- am-InGaZnO4 with a surface OH concentration of 6.9 per nm², surface Zn atom (bonded to 3 O, and to O of the adsorbate; 1.0 Å below the adsorbate-free surface's top heavy atom) beside reacted CO2 (turned into CHO3 (with OH from the slab, on In and Zn)), coverage 0.86 per nm²: r²SCAN ΔSCF on r²SCAN+rVV10 geometries (remark: its lab check passed, but had no case like this; one small patch, and a learned potential made the glass; the surface is metastable, as it has a lower form; other products may be lower) core-level Zn 2p3/2 binding-energy shift (relative to the substrate's own line) 0.91 eV, initial-state part of the Zn 2p3/2 shift (relative to the substrate's own line) 0.49 eV, final-state (screening) part of the Zn 2p3/2 shift (relative to the substrate's own line) 0.42 eV